Ag5Al3 (space group #160), silicon-on-aluminum substitution (site 1 of 3), 1 of 12 replaced / r²SCAN / substitutional energy: 0.6 eV
MgPbSn2Te4 (space group #10), antimony-on-lead substitution, 1 of 4 replaced / MACE-MPA-0 (machine-learned potential) / substitutional energy: 0.7 eV
Mn3Co (space group #194), nickel-on-manganese substitution, 1 of 18 replaced / mBEEF (remark: doubtful: it includes the strain energy of another functional's geometry) / substitutional energy: -0.4 eV
Mo6GaSi (space group #200), aluminum-on-silicon substitution, 1 of 4 replaced / N12 (remark: doubtful: it includes the strain energy of another functional's geometry) / substitutional energy: 0.6 eV
Nb3B2 (space group #127), gallium-on-boron substitution, 1 of 12 replaced / PET-OMat-S (machine-learned potential) / substitutional energy: 1.8 eV
InGaPSb (space group #156), tin-on-phosphorus substitution, 1 of 9 replaced / BLYP (remark: doubtful: it includes the strain energy of another functional's geometry) / substitutional energy: 1.2 eV
CaAs2 (space group Pnma), Si substituting for As (7-fold site), 1 in 16 / PET-OMat-S (machine-learned potential) / substitutional energy: 0.8 eV
LaScNi4 (space group #216), zirconium-on-scandium substitution, 1 of 4 replaced / MACE-MPA-0 (machine-learned potential) / substitutional energy: 0.6 eV
Ga4NP2As (space group Pm), S substituting for N, 1 in 4 / r2SCAN+rVV10 / substitutional energy: -1.0 eV
Ba2ScAsO6 (space group #225), sulfur-on-oxygen substitution, 1 of 24 replaced / SevenNet-0+D3(BJ) (machine-learned potential) / substitutional energy: 3.6 eV
In7AlAs8 (space group #119), tin-on-indium substitution (site 2 of 2), 1 of 14 replaced / GGA-PBEsol (remark: doubtful) / substitutional energy: 0.7 eV
chalcopyrite AgGaS2 (space group I-42d), Au substituting for Ag, 1 in 8 / GGA-PBEsol / substitutional energy: 0.6 eV
Pt2PdAl (space group #127), cobalt-on-platinum substitution, 1 of 16 replaced / GGA-PBEsol / substitutional energy: 0.7 eV
TiSiC2 (space group #156), aluminum-on-silicon substitution, 1 of 9 replaced / AM05 (remark: doubtful: it includes the strain energy of another functional's geometry) / substitutional energy: 1.3 eV
6R-TaSe2 (space group #160), silicon-on-selenium substitution (site 3 of 4), 1 of 16 replaced / r2SCAN+D3(BJ) / substitutional energy: 2.8 eV
PdF3 (space group P321), Cu substituting for Pd (site 1 of 2), 1 in 9 / PET-OMat-S (machine-learned potential) / substitutional energy: -0.9 eV